Relaxed structures from a DFT study of these cases:
- Sc in place of one Rh atom in the top plane of the Rh(110) surface
- Sc in place of one Rh atom 1.2 Å below the Rh(110) surface
- Sc in place of one Rh atom 4.0 Å below the Rh(110) surface
- Sc in place of one Rh atom 5.2 Å below the Rh(110) surface

They can include metastable forms, forms that only their symmetry keeps from distorting, and reference structures, such as a clean host or a free molecule. Many lattices were held, and may come from another functional. Learned potentials proposed many of the starting structures, and made any amorphous part.

A slab (47 Rh and 1 Sc atoms), relaxed in rev-vdW-DF2 with the first 12 atoms held:
48
Lattice="8.0755 0 0 -2.6918 7.6136 0 0 0 22.9" pbc="T T F"
Rh 5.832 0.634 5.5
Rh 1.346 1.903 5.5
Rh 4.935 3.172 5.5
Rh 0.449 4.441 5.5
Rh 4.038 5.71 5.5
Rh -0.449 6.979 5.5
Rh 0 0 6.846
Rh 3.589 1.269 6.846
Rh -0.897 2.538 6.846
Rh 2.692 3.807 6.846
Rh -1.794 5.076 6.846
Rh 1.794 6.345 6.846
Rh 5.83 0.633 8.138
Rh 1.348 1.905 8.138
Rh 4.935 3.171 8.134
Rh 0.451 4.44 8.138
Rh 4.035 5.712 8.138
Rh -0.449 6.981 8.134
Rh 3.589 1.269 9.527
Rh 7.173 2.539 9.539
Rh 2.695 3.811 9.537
Rh -1.795 5.076 9.521
Rh 1.791 6.341 9.537
Rh -2.686 7.612 9.539
Rh 5.834 0.632 10.813
Rh 1.344 1.906 10.813
Rh 4.933 3.174 10.825
Rh 0.445 4.438 10.819
Rh 4.042 5.714 10.819
Rh -0.447 6.977 10.825
Rh 3.589 1.269 12.153
Rh -0.899 2.546 12.191
Rh 2.716 3.809 12.168
Rh -1.795 5.076 12.196
Rh 1.771 6.342 12.168
Rh 5.385 7.605 12.191
Rh 5.811 0.63 13.552
Rh 1.367 1.908 13.552
Rh 4.951 3.186 13.582
Rh 0.428 4.444 13.568
Rh 4.058 5.707 13.568
Rh -0.464 6.966 13.582
Rh 8.063 0.028 14.771
Rh 3.589 1.269 14.769
Rh -0.884 2.51 14.771
Rh 2.693 3.811 14.765
Rh 1.794 6.341 14.765
Sc 6.28 5.076 15.008

A slab (47 Rh and 1 Sc atoms), relaxed in rev-vdW-DF2 with the first 12 atoms held:
48
Lattice="8.0755 0 0 -2.6918 7.6136 0 0 0 22.9" pbc="T T F"
Rh 5.832 0.634 5.5
Rh 1.346 1.903 5.5
Rh 4.935 3.172 5.5
Rh 0.449 4.441 5.5
Rh 4.038 5.71 5.5
Rh -0.449 6.979 5.5
Rh 0 0 6.846
Rh 3.589 1.269 6.846
Rh -0.897 2.538 6.846
Rh 2.692 3.807 6.846
Rh -1.794 5.076 6.846
Rh 1.794 6.345 6.846
Rh 5.83 0.636 8.145
Rh 1.348 1.905 8.139
Rh 4.935 3.172 8.122
Rh 0.447 4.439 8.139
Rh 4.04 5.709 8.145
Rh -0.449 6.979 8.135
Rh 8.071 0.001 9.533
Rh 3.59 1.271 9.543
Rh 7.17 2.533 9.54
Rh 2.7 3.812 9.54
Rh 6.28 5.074 9.543
Rh 1.799 6.344 9.533
Rh 5.829 0.64 10.835
Rh 1.355 1.902 10.799
Rh 4.935 3.172 10.833
Rh 0.439 4.443 10.799
Rh 4.041 5.705 10.835
Rh -0.449 6.979 10.793
Rh 3.585 1.267 12.191
Rh -0.89 2.536 12.189
Rh 2.684 3.809 12.189
Rh -1.79 5.078 12.191
Rh 1.798 6.346 12.178
Rh 5.38 7.613 12.178
Rh 1.373 1.902 13.525
Rh 0.422 4.443 13.525
Rh -0.449 6.979 13.514
Rh 5.837 0.631 13.59
Rh 4.033 5.714 13.59
Sc 4.935 3.173 13.73
Rh 3.517 1.23 14.823
Rh -0.806 2.551 14.819
Rh 2.6 3.794 14.819
Rh -1.722 5.115 14.823
Rh 1.79 6.346 14.762
Rh -2.687 7.613 14.762

A slab (47 Rh and 1 Sc atoms), relaxed in rev-vdW-DF2 with the first 12 atoms held:
48
Lattice="8.0755 0 0 -2.6918 7.6136 0 0 0 22.9" pbc="T T F"
Rh 5.832 0.634 5.5
Rh 1.346 1.903 5.5
Rh 4.935 3.172 5.5
Rh 0.449 4.441 5.5
Rh 4.038 5.71 5.5
Rh -0.449 6.979 5.5
Rh 0 0 6.846
Rh 3.589 1.269 6.846
Rh -0.897 2.538 6.846
Rh 2.692 3.807 6.846
Rh -1.794 5.076 6.846
Rh 1.794 6.345 6.846
Rh 1.367 1.901 8.132
Rh 4.935 3.172 8.126
Rh 0.428 4.444 8.132
Rh -0.449 6.979 8.125
Rh 5.833 0.639 8.156
Rh 4.037 5.706 8.156
Rh 0.001 0.001 9.545
Rh 3.587 1.266 9.537
Rh -0.888 2.539 9.536
Rh 2.683 3.806 9.536
Rh -1.793 5.079 9.537
Rh 1.794 6.344 9.545
Rh 5.832 0.64 10.828
Rh 1.357 1.901 10.822
Rh 0.437 4.444 10.822
Rh 4.038 5.705 10.828
Rh -0.449 6.979 10.825
Sc 4.935 3.173 10.909
Rh 0.007 0.004 12.191
Rh 3.565 1.246 12.213
Rh -0.856 2.538 12.213
Rh 2.651 3.807 12.213
Rh -1.771 5.099 12.213
Rh 1.788 6.341 12.191
Rh 5.828 0.644 13.556
Rh 1.369 1.899 13.621
Rh 4.935 3.173 13.64
Rh 0.426 4.446 13.621
Rh 4.041 5.701 13.556
Rh -0.449 6.979 13.65
Rh 3.591 1.258 14.805
Rh 7.181 2.522 14.802
Rh 2.689 3.824 14.802
Rh -1.797 5.087 14.805
Rh 1.818 6.349 14.783
Rh 5.36 7.61 14.783

A slab (47 Rh and 1 Sc atoms), relaxed in rev-vdW-DF2 with the first 12 atoms held:
48
Lattice="8.0755 0 0 -2.6918 7.6136 0 0 0 22.9" pbc="T T F"
Rh 5.832 0.634 5.5
Rh 1.346 1.903 5.5
Rh 4.935 3.172 5.5
Rh 0.449 4.441 5.5
Rh 4.038 5.71 5.5
Rh -0.449 6.979 5.5
Rh 0 0 6.846
Rh 3.589 1.269 6.846
Rh -0.897 2.538 6.846
Rh 2.692 3.807 6.846
Rh -1.794 5.076 6.846
Rh 1.794 6.345 6.846
Rh 1.333 1.886 8.139
Rh 4.961 3.168 8.14
Rh 0.422 4.446 8.14
Rh 4.05 5.728 8.139
Rh 5.834 0.636 8.151
Rh -0.45 6.978 8.151
Rh 3.587 1.273 9.548
Sc 2.692 3.807 9.507
Rh 1.797 6.34 9.548
Rh 0 0 9.559
Rh -0.886 2.537 9.561
Rh 6.269 5.077 9.561
Rh 5.833 0.636 10.831
Rh 1.344 1.901 10.845
Rh 4.039 5.713 10.845
Rh -0.45 6.977 10.831
Rh 4.944 3.171 10.851
Rh 0.439 4.443 10.851
Rh 0 0 12.231
Rh 3.59 1.274 12.188
Rh -0.874 2.538 12.218
Rh 2.692 3.807 12.246
Rh 6.257 5.076 12.218
Rh 1.793 6.34 12.188
Rh 5.832 0.637 13.592
Rh 1.343 1.903 13.576
Rh 4.933 3.171 13.608
Rh 0.451 4.444 13.608
Rh 4.04 5.711 13.576
Rh -0.448 6.977 13.592
Rh 0 0 14.812
Rh 3.585 1.266 14.788
Rh 7.177 2.539 14.799
Rh 2.692 3.807 14.843
Rh -1.793 5.075 14.799
Rh 1.798 6.348 14.788
